Computed values

Within r2SCAN meta-GGA, Ni9SiSb2 (P4/mmm) is found to have a Sb 5p PDOS per atom integrated over occupied states of 3.5 and an occupied Sb 5p band center relative to the Fermi level of -5.61 eV.
K2Bi2SnS6 (C2/m) was studied in r²SCAN+rVV10, where its hole eff. mass (b direction) equals 0.41 mₑ, its hole mass along the a-axis equals 0.78 mₑ and its hole effective mass mh* normal to the (001) plane equals 6.5 mₑ.
Within r²SCAN+U, CaMg30CrO32 (P4/mmm) is found to have a convex hull distance ΔE_hull of 35 meV per atom and a ρ of 3.64 g cm⁻³.
Within r2SCAN meta-GGA, Ir2Ga (P2/m) is found to have a second-order elastic constant C44 of 113 GPa, a second-order elastic constant C55 of 95.6 GPa, a second-order elastic constant C66 of 129 GPa, a second-order elastic constant C15 of -9.4 GPa, a second-order elastic constant C25 of 12.7 GPa and a second-order elastic constant C35 of -7.0 GPa.